Task: estimate the GGA-PBE result for K$_2$Ag$_4$S$_3$ in P-42m.
Answer: computed least direct gap 2.02 eV